Simulation summary

1. ZrNi$_{4}$Zn [No. 216], Ti dopant on a Zr site, substitution level 1/4: SevenNet-l3i5 (machine-learned potential) energy of substitution 0.41 eV
2. GaAlO$_{3}$ [No. 161], In dopant on a Ga site, substitution level 1/8: LAK (remark: doubtful: it includes the strain energy of another functional's geometry) energy of substitution 1.15 eV
3. CaPbTi$_{2}$O$_{6}$ [No. 99], Al dopant on a Pb site, substitution level 1/4: DFT (PBE) energy of substitution -1.17 eV
4. Al$_{3}$InGa$_{2}$P$_{3}$As$_{3}$ [No. 8], Sn dopant on a P site (site 1 of 2), substitution level 1/9: DFT (PBEsol) energy of substitution 2.12 eV
5. Cd$_{3}$HgS$_{2}$Se$_{2}$ [No. 6], Al dopant on a Hg site, substitution level 1/4: PET-OMat-S (machine-learned potential) energy of substitution -1.58 eV
6. W$_{2}$MoSi$_{6}$ [No. 69], Ge dopant on a Si site (next to 3 Mo, 5 Si and 2 W), substitution level 1/18: DFT (r2SCAN) energy of substitution 0.72 eV
7. InAlPAs [No. 25], Sn dopant on an Al site, substitution level 1/8: optB88-vdW (remark: doubtful: it includes the strain energy of another functional's geometry) energy of substitution 2.07 eV
8. Cd$_{3}$S$_{2}$Se [No. 164], As dopant on a S site, substitution level 1/8: MACE-MPA-0 (machine-learned potential) energy of substitution 1.32 eV
9. LiPt2 [Fd-3m], Mg substituting for Li, 1 in 8: DFT (PBE) energy of substitution -0.75 eV
10. Hf$_{3}$N$_{4}$ (trihafnium tetranitride) [No. 141], Al dopant on a Hf site (4-fold site), substitution level 1/12: DFT (PBEsol) energy of substitution 3.17 eV
11. SnSi$_{5}$C$_{6}$ [No. 156], In dopant on a Sn site, substitution level 1/4: DFT (r2SCAN) (remark: doubtful: it includes the strain energy of another functional's geometry) energy of substitution 0.52 eV
12. bcc wolfram, Mn on a lattice site, substitution level 1/32: PET-OMat-S (machine-learned potential) energy of substitution 0.62 eV